With rMS-RPBEl, we obtain for tetragonal Pu$_{3}$Sn in P4mm (remark: doubtful: it includes the strain energy of another functional's geometry) a ΔH$_{f}$ of -0.51 eV per atom.
Calculations on rhombohedral FeNi$_{2}$Au in R-3m with optPBE-vdW yield a density of states within about 0.2 eV of the Fermi energy of 0.969 states/eV per atom, a ⟨v$_{F}$⟩ of 3.450 10⁵ m/s, a spin polarization around the Fermi energy of -65.47 % and a maximum spin magnetic moment on a single atom of 2.766 Bohr magnetons.
With DFT (LDA), we obtain for C26H18Se2 in P-1 (at 1 GPa) (remark: doubtful) a CBM effective mass of 7.50 m_0.
Calculations on intermetallic NbWMn4 in P-3m1 (+2% biaxial strain in the (0001) plane) with hybrid DFT (HSE06) yield a calculated energy band gap of 0.00 eV.